Simulation summary

KAgReCl₆ (space group P312, trigonal) / DFT (r2SCAN) / E_f -1.12 eV per atom
Nb₄Mo₂SiGe₃ (space group Amm2, orthorhombic) / DFT-PBEsol / longitudinal sound velocity vl (polycrystalline) 6.417 km/s / aggregate shear-wave velocity VS 3.590 km/s / Debye temperature from elastic wave velocities 475.0 K
K2Sc2As2O (space group I4/mmm), neutral As interstitial, 35-atom cell, from the pure elements / hybrid DFT (HSE06) (remark: doubtful: it includes the strain energy of another functional's geometry) / formation energy E_f 2.40 eV
CaTi₂O₄ (space group Cmcm, orthorhombic) / PBEsol+DMFT / largest persistent d-electron local moment in the paramagnet 0.214 Bohr magnetons / largest instantaneous d-shell moment m_inst 1.335 Bohr magnetons
Cd₃Zn₄O₇ (space group Cm, monoclinic), Ga replacing Zn (site 1 of 4), 1 in 12 / DFT (r2SCAN) / energy of substitution -0.74 eV
(101) Ti₄CuGa₅ surface (space group P4/m, tetragonal), 13.1 Å film / HSEsol / calculated bandgap 0.00 eV
SrZn2Al6 (space group P4/mmm), Ca substituting for Sr, 1 in 4 / r²SCAN+SOC / energy of substitution -0.14 eV
(110) B2 cesium hydride surface, 13.1 Å film / r²SCAN+D3(BJ) / calculated direct band gap 3.227 eV [experiment: CsH (Fm-3m): band gap = 4.4 eV (at zero pressure)]
Sc₂Zr₂Fe₂Si₃Ge (space group Cm, monoclinic) / MS0 (remark: doubtful: it includes the strain energy of another functional's geometry) / mixing energy relative to ScZrFeGe₂ and ScZrFeSi₂ in the C2/m structure 13.70 meV/atom
YAl₂In₃Te₆ (space group C2/m, monoclinic) / PET-OMAD-S (machine-learned potential) / volume per atom 28.8 Å3/atom
Zr2CoNi (space group P21/m), (100) surface, 9.8 Å film / vdW-DF3-opt1 (remark: doubtful: it includes the strain energy of another functional's geometry) / surface energy σ 1.79 J/m^2
(101̄0) Sr₂Au₃Ga₆ surface (space group P6̄2m, hexagonal), 13.6 Å film / DFT (r2SCAN) / mean NN distance 2.671 Å / height difference between the highest and lowest nuclei in the film 11.38 Å / smallest interatomic separation 2.495 Å
Y8CoIn3 (space group P63mc), neutral Co-on-In antisite, 24-atom cell / DFT (r2SCAN) / average outward movement of the atoms coordinating the defect site -0.092 Å / max. displacement of host atoms 0.540 Å
fluorite-type PtIn₂, Ga replacing In, 6.25% Ga / optB88-vdW / N(E) within ~0.4 eV of EF 0.423 states/eV per atom
boron nitride (BN) (space group F4̄3m, cubic), Cu replacing B, 1 in 27 / mTASK / total magnetization of the cell 2 Bohr magnetons / maximum local spin moment 0.724 Bohr magnetons
K₂PtTe₂ (space group C2/m, monoclinic), neutral K vacancy defect, 35-atom cell, from the pure elements / DFT-PBEsol / formation energy E_f 2.21 eV
NbMoS4 (space group Cm), sheet, 2 layers / r²SCAN+rVV10 / N(E) within ~0.2 eV of EF 0.458 states/eV per atom
hexagonal gallium(III) sulfide / rSCAN (remark: doubtful: it includes the strain energy of another functional's geometry) / E_f -0.82 eV per atom [experiment: Ga2S3 (Cc): formation enthalpy = -516.3 kJ/mol, or -1.07 eV/atom (298 K)]
PdSi3P4 (space group I-42m), As substituting for Si (site 1 of 2), 1 in 12 / TM / energy of substitution 1.82 eV
RbNiInCl₆ (space group P312, trigonal) / DFT (LDA) / calculated E_gap (HOMO-LUMO) 1.190 eV
Sc₄Pt₂AgZn (space group R3̄m, rhombohedral), neutral Zn vacancy defect, 32-atom cell / r²SCAN+SOC / N(E) within ~0.4 eV of EF 0.613 states/eV per atom
In₂B₂As₃Sb (space group Cm, monoclinic) / DFT-PBEsol / N(E) within ~0.2 eV of EF 0.196 states/eV per atom
(110) Hf₃Se surface (space group I4̄, tetragonal), 15.3 Å film / hybrid DFT (HSE06) (remark: doubtful: it includes the strain energy of another functional's geometry) / surface energy σ 1.67 J/m^2
Cs₄Au₂Cu₂TeSe₂S (space group P1, triclinic) / DFT-PBEsol (remark: doubtful: it relaxed to a cell whose proportions differ from the given one's by over 8%) / volume per atom 37.5 Å3/atom
(001) Ti₆CN₂ surface (space group P4₂/mnm, tetragonal), 9.1 Å film / r²SCAN+D3(BJ)-ATM / WF 3.03 eV
(110) LaYInGa surface (space group F4̄3m, cubic), 10.5 Å film / hybrid DFT (HSE06) / N(E) within ~0.2 eV of EF 0.518 states/eV per atom
ZrPdSi (space group Pnma, orthorhombic), Ge replacing Si, 1 in 8 / mBEEF (remark: doubtful: it includes the strain energy of another functional's geometry) / energy of substitution 0.10 eV
BaHg₂ (space group Imma, orthorhombic), neutral Hg vacancy defect, 24-atom cell / DFT-PBEsol / N(E) within ~0.4 eV of EF 0.731 states/eV per atom
(010) Ga₂S₂Te surface (space group Cc, monoclinic), 13.9 Å film / DFT (LDA) (remark: doubtful: it includes the strain energy of another functional's geometry) / surface energy σ 0.63 J/m^2
ZrTi₃V₂Si₆ (space group Pm, monoclinic) / r²SCAN+SOC / N(E) within ~0.4 eV of EF 0.609 states/eV per atom
Ta₄Ti₃VFe₄ (space group P2/m, monoclinic) / PET-OMat-S (machine-learned potential) / bulk modulus 182 GPa
(001) NaNdO₂ surface (space group I4₁/amd, tetragonal), 5.3 Å film / PBEsol+SOC / WF 2.34 eV